DFT results

- surface reaction Ir(CH₂CHCH₂)₂* + H* ⟶ Ir(CH₂CHCH₂)* + CH₃CHCH₂* on the Al/Ir-terminated IrAl(110) slab: harmonic transition-state theory on r²SCAN+rVV10//rev-vdW-DF2 (remark: the same calculation in rev-vdW-DF2 missed its lab check on barriers; the path may not begin at the reactant's pose) log10 of the reverse rate constant in s⁻¹ at 300 °C, per site at unit coverages 5.0
- amorphous InGaZnO4 (cooled at 3 K/ps), Zn atom (bonded to 4 O; to 5 O without the defect; 2.18 Å from the defect) at an O vacancy (charge +2; the missing O was bonded to 1 In, 1 Ga and 2 Zn; nearest metals Zn at 2.1 Å, Zn at 2.2 Å, Ga at 2.2 Å, In at 2.3 Å and Ga at 2.9 Å): r2SCAN (remark: not checked against measurements; a learned potential made the glass; without the cell's charged background, about 0.2 eV higher per unit of positive charge; with the core hole its sign may differ) Zn 1s binding energy shift without final-state effects, relative to the Zn average in the defect-free film 0.68 eV, defect-induced initial-state shift in the Zn 1s binding energy of the same atom 0.51 eV
- Ir self-diffusion in bulk fcc Ir: RPBE (remark: the same calculation in r2SCAN missed its lab check) energy required to form an Ir vacancy 1.58 eV, Ir self-interstitial atom formation energy 8.62 eV
- splitting of chemisorbed SiCl₃F into adsorbed SiCl₃ and a fluorine adatom on Si-terminated NiSi₂(111): RPBE//rev-vdW-DF2 (remark: not checked against measurements) reaction energy at infinite separation of the adsorbed species -0.64 eV
- HfO₂ (polar orthorhombic Pca2₁) doped with Sr on 3.12% of the cation sublattice and charge-balanced by vacancies on 1.56% of O sites, (111) thin film, in-plane biaxial strain +2%, one Hf₃₁SrO₆₃ quasirandom supercell, homogeneous ferroelectric switching with the path passing through the tetragonal polymorph: PBEsol (remark: not checked against measurements; the tetragonal structure is no minimum here, so the path may pass by others) switching barrier Eb 46.4 meV per formula unit, E_reversed − E_initial (dopants fixed in place) 16.5 meV per formula unit, Ps along c (ΔP/2) 44.5 μC/cm2
- the first intermediate in the aqueous cleavage of the Si-O bond of Si(OH)2-O in the ring Si(OH)2O(Si(OH)2O)3 (a cluster model of SiO2) by HF, 3 further explicit waters, etchant at 1 mol/L, associative path; at this point: adduct: ωB97M-V/SMD//B3LYP-D4 Wiberg bond index (WBI) for the Si-O bond to the departing group 0.68, central Si atomic charge (IAO) 1.94 e, intrinsic atomic orbital (IAO) charge of the departing oxygen -1.02 e, Wiberg bond index of the newly formed Si–F bond 0.50
- the gas-phase dissociative electron attachment e⁻ + CuCl(PMe3) → CuCl⁻ + PMe3: ωB97M-V//ωB97X-D3(BJ) (remark: not checked against measurements) thermodynamic threshold energy at 0 K 0.91 eV
- gas-phase dissociative ionization e⁻ + GaCl2(OSiMe3) → GaCl(OSiMe3)⁺ (rearranged) + Cl + 2 e⁻: ωB97M-V//ωB97X-D3(BJ) (remark: not checked against measurements) thermodynamic threshold energy at 0 K 10.21 eV
- 4H-SiC [P6₃mc, hexagonal], Be-on-C substitution, C_k site, net magnetic moment 1 μB when the charge is +3 and 0 μB when it is +2: HSE06 (remark: it has rearranged away from the named sites; such barriers missed their lab check, and real ones can be far lower) Marcus barrier height for electron trapping at the defect with charge +3 1.07 eV, classical hole capture barrier at charge +2 from the configuration coordinate diagram 0.01 eV, Eb (Marcus), hole capture, q = +2 0.00 eV
- Si–N bond-breaking reaction between H₂PO₄⁻ and a cluster mimicking silicon nitride (Si(NH₂)₃-N(SiH₃)₂) under aqueous conditions, 3 additional explicit water molecules, 1 M etchant, associative mechanism: PBE0-D3(BJ)/SMD//B3LYP-D4 (remark: this method missed its lab check) ΔG of the reactant complex vs. separated reactants (25 °C) 1.2 kJ mol⁻¹, free energy of the Si–O bond-forming transition state TS1 relative to the isolated reactants at 25 °C 39.1 kJ mol⁻¹, free energy of intermediate 1 (adduct) at 25 °C with respect to the separated reactants -16.7 kJ mol⁻¹, ΔG of TS2 vs. separated reactants (H transfer, 25 °C) 10.6 kJ mol⁻¹, free energy of intermediate 2 (an adduct) with respect to the isolated reactants at 25 °C 9.5 kJ mol⁻¹, TS3 free energy vs. free reactants (Si-N bond rupture, 25 °C) 13.4 kJ mol⁻¹
- interstitial H atom near the interface of Al₂O₃ with Al₀.₂₅Ga₀.₇₅N(0001), 5.0 Å from interface 1 into the amorphous Al₂O₃ layer, Ga-polar Al₀.₂₅Ga₀.₇₅N(0001) in contact with a-Al₂O₃, +1 charge state bonded to 1 O, -1 charge state bonded to 2 Al: r2SCAN (remark: one site in one model; its depth differs with its charge; the same calculation in HSE06 missed its lab check) thermodynamic charge-state transition energy (+1/-1) from the valence band top of Al₀.₂₅Ga₀.₇₅N 2.50 eV
- cubic BN, Co-on-B substitution, q = -1, 3 unpaired spins: r2SCAN distance of the cobalt atom from its nominal lattice position 0.00 Å
- 4H-SiC (P63mc) with N on 2.08% of the C sites (1.0×10²¹ cm⁻³), periodic array of neutral dopants, site beside 4 Si (quasi-cubic), at the undoped r2SCAN lattice, site symmetry 3m, no spin-orbit coupling: LAK on r²SCAN geometries (remark: not checked against measurements; another form is close in energy, and other methods may prefer it) v_doped/v_undoped (band velocity at the Fermi surface, supercell folding corrected) 1.02, fraction of spectral weight remaining in the unfolded band at the Fermi surface (FS) 98 %, site-projected band weight on N (Fermi surface) 3.0 %, pre-doping band weight on the replaced atom at EF 0.9 %
- wurtzite Al₀.₇₅Sc₀.₂₅N doped with 8.33% Ga on the cation sites, film orientation (0001), +2% biaxial strain, Al₃₂Sc₁₂Ga₄N₄₈ simulation cell, one quasi-random structure: r²SCAN+rVV10 theoretical density 3.537 g/cm^3, effective IR-active phonon frequency for E ⊥ c 593 cm^-1, effective IR-active phonon frequency for E ∥ c 477 cm^-1
- SiO₂ on the Si₃N₄ substrate in model 2, Si atom (bonded to 1 O at 1.60 Å and 3 N at 1.71 to 1.76 Å; 1.1 Å into the amorphous Si3N4 from the interface) in a stack: PBEsol ΔSCF on HSE06 geometries (remark: atoms' shifts narrowly missed their lab check; one small model of the interface; the frozen core made Si's shifts 12% too large in test molecules) Si 2p chemical shift from the average binding energy in the bulk-like region of the amorphous Si₃N₄ 0.24 eV, initial-state Si 2p CLS (vs. a-Si₃N₄ interior average) 0.01 eV, final-state term of ΔEB(Si 2p) relative to the mean line inside the a-Si₃N₄ 0.23 eV
- gaseous AlMe2(OSiH3): PBE0-D3(BJ) molecular dipole 1.30 D, highest occupied molecular orbital (HOMO) energy -7.67 eV, calculated ε_LUMO − ε_HOMO 7.08 eV, zero point energy 263.3 kJ mol⁻¹, standard molar entropy S°_m(298 K) 428 J/(mol K), calculated harmonic wavenumber of the strongest IR absorption band 1121 cm^-1
- H₂* + Cl* → HCl* + H* step on the Si-terminated (101̄2) facet of TaSi₂: harmonic transition-state theory on optB88-vdW//rev-vdW-DF2 (remark: the same calculation in rev-vdW-DF2 missed its lab check on barriers) log10 k_fwd (s⁻¹ per site, unit coverages) at 200 °C -2.0, log10 k_fwd (s⁻¹ per site, unit coverages) at 300 °C -0.1, log10 k_fwd (s⁻¹ per site, unit coverages) at 400 °C 1.3, log10 of the reverse rate constant in s⁻¹ at 300 °C, per site at unit coverages 9.2
- aqueous etch step in which HF and H₃O⁺ together break the Si-O bond of the Al-silicate cluster Si(OH)₃-OAl(OH)₂(H₂O), associative mechanism, not the lowest pathway located, 3 additional explicit waters, preformed etchant complex at 1 mol/L: ωB97M-V/SMD//B3LYP-D4 (remark: this method missed its lab check; the metal has fewer neighbors than in many solids, so may react far more easily than its film; the metal may hold too few waters; forms with a further bridge, which can be much lower, were left out) overall free-energy barrier ΔG‡ (25 °C, largest climb from the reactants or any earlier minimum) 62.1 kJ mol⁻¹
- gas-phase dissociative electron attachment e⁻ + WF5(OiPr) → WF5 + OiPr⁻: PBE0-D3(BJ)//ωB97X-D3(BJ) (remark: not checked against measurements) thermodynamic threshold energy at 0 K 2.31 eV
- RbCu4Se3 [P4/mmm], r2SCAN structure: HSE06 mean Fermi velocity vF 4.46 ×10⁵ m/s
- isolated system of one neutral oxygen atom and one neutral barium atom, unrestricted formalism, lowest electronic state obtained: scalar-relativistic r²SCAN mean-square total spin ⟨S²⟩ at a distance of 0.5 Å 2.02, mean-square total spin ⟨S²⟩ at a distance of 0.6 Å 0.00, mean-square total spin ⟨S²⟩ at a distance of 0.7 Å 0.00, mean-square total spin ⟨S²⟩ at a distance of 0.8 Å 0.00, mean-square total spin ⟨S²⟩ at a distance of 0.9 Å 0.00, mean-square total spin ⟨S²⟩ at a distance of 1 Å 0.00
- dehydrated amorphous SiO₂ with strained, exposed Si and a free OH density of 1.4 nm⁻², band of the bend of OH bonded to Si (mixed with the Si-O stretch of OH bonded to Si; one mode per cell) at the reacting site before the step O-H* + HfCl4 → O-HfCl3* + HCl, in-plane cell area of 1.5 nm²: PBEsol (remark: such values missed their lab check in r2SCAN+rVV10; one small patch, and a learned potential made the glass) harmonic frequency 832 cm^-1
- hydroxylated α-Al2O3(0001), with 15.3 bridging OH per nm², band of the rock of CH3 bonded to Si (mixed with the bend of OH bonded to two Al; the highest in wavenumber of 3 such; 4 modes per cell) at the reacting site after the step O-H* + SiMe3(NMe2) → O-SiMe3* + HNMe2, 1.4 nm² cell: PBEsol (remark: such values missed their lab check in r2SCAN+rVV10; the product may have lower forms) intensity-weighted mean harmonic frequency 807 cm^-1
- anatase TiO₂:Y,Ta (1 Y and 1 Ta at Ti sites, 16-formula-unit cell), lowest in energy of the arrangements tried, cell shape and volume relaxed, space group P1: PBEsol (remark: not checked against measurements) lowest optical phonon frequency at q = 0 (48-atom cell, no non-analytic correction) 56 cm^-1, highest long-wavelength optical phonon frequency (48-atom cell, no longitudinal-transverse splitting) 856 cm^-1